Calculated properties

a-Ge17Sb51Te6Se26 by r2SCAN+rVV10 (remark: a learned potential made the glass) => volumetric mass density 5.647 g/cm3, Young's modulus E 30.365 GPa, ⟨CN⟩ 3.000, average bond length 2.729 Å, formation energy E_f -0.002 eV per atom
amorphous Si58Y29Ta13 oxynitride with 12% N by a learned potential => volumetric mass density 4.043 g/cm3, atomic density (N) 72.719 atoms/nm³, coordination number averaged over all cations 4.915
amorphous 66SiO2·34MgO by r2SCAN+rVV10 (remark: a learned potential made the glass) => density d 2.57 g/cm3
amorphous 29.9La2O3·36.4TiO2·33.8GeO2 by r2SCAN+rVV10 (remark: a learned potential made the glass) => volumetric mass density 5.246 g/cm3, Young's modulus E 84.716 GPa, average number of nearest neighbors per cation 5.967, average bond length 2.224 Å, formation energy E_f -3.146 eV per atom
amorphous 63.3SiO2·13Al2O3·23.7MgO by r2SCAN+rVV10 (remark: a learned potential made the glass) => density d 2.59 g/cm3
a-W74Al5N21 by r²SCAN (remark: a learned potential made the glass) => density d 16.2 g/cm3
a-Ga27Ge38Se35 by r2SCAN+rVV10 (remark: a learned potential made the glass) => volumetric mass density 4.997 g/cm3, Young's modulus E 59.463 GPa, ⟨CN⟩ 3.560, average bond length 2.473 Å, formation energy E_f -0.235 eV per atom
a-Ag15As15Sb20Se50 by r2SCAN+rVV10 (remark: a learned potential made the glass) => density d 5.58 g/cm3
a-Si11Sb9S80 by a learned potential => volumetric mass density 2.317 g/cm3, atomic density (N) 35.146 atoms/nm³
Fe87P13 amorphous alloy by r²SCAN (remark: a learned potential made the glass) => volumetric mass density 7.274 g/cm3, ⟨CN⟩ 12.443, average bond length 2.579 Å, formation energy E_f -0.028 eV per atom
a-Ge33Te39Se28 by r2SCAN+rVV10 (remark: a learned potential made the glass) => volumetric mass density 4.989 g/cm3, Young's modulus E 22.130 GPa, ⟨CN⟩ 2.680, average bond length 2.544 Å, formation energy E_f -0.049 eV per atom
amorphous 49.4SnO2·16.9Ga2O3·13In2O3·20.8ZnO by r2SCAN+rVV10 (remark: a learned potential made the glass) => density d 6.30 g/cm3
amorphous 61Ta2O5·39Bi2O3 by r2SCAN+rVV10 (remark: a learned potential made the glass) => density d 8.22 g/cm3
amorphous 37.8Ga2O3·30.3In2O3·18.5SnO2·13.4ZnO by r2SCAN+rVV10 (remark: a learned potential made the glass) => density d 6.11 g/cm3
amorphous 55SiO2·45GeO2 by r2SCAN+rVV10 (remark: a learned potential made the glass; the cells have voids) => density d 2.83 g/cm3
amorphous 60.4TiO2·18.3Al2O3·21.3ZrO2 by r2SCAN+rVV10 (remark: a learned potential made the glass) => density d 4.12 g/cm3